Calculated properties

According to HSE12s, Ta$_{3}$Au (space group Cmmm, #65) (P = 8 GPa) has an electronic DOS in a window of about ±0.2 eV centered on the Fermi energy of 0.618 states/eV per atom, an average Fermi velocity of 4.771 10⁵ m/s, a Hill-averaged shear modulus G$_{H}$ of 64.34 GPa, a polycrystalline Young's modulus (Hill) of 176.9 GPa, a Poisson's ratio (Voigt–Reuss–Hill average) of 0.375 and a longitudinal sound velocity v$_{l}$ (polycrystalline) of 4.231 km s⁻¹.
According to vdW-DF-cx, Fe$_{4}$Ir$_{2}$GaSn (space group P$\bar{4}$m2, #115) has an electronic DOS in a window of about ±0.2 eV centered on the Fermi energy of 0.626 states/eV per atom, an electron spin polarization in an energy window around E$_{F}$ of -34.47 % and a max. atomic spin moment m$_{s}$ of 2.849 μB.